DFT results

r2SCAN meta-GGA gives LiF (No. 225) (in shear on (111) along [11-2], other stresses relaxed) (remark: past the first instability in r2SCAN; on a coarse k-mesh that may miss the band edges) a band gap (at r2SCAN's highest stress) of 8.15 eV.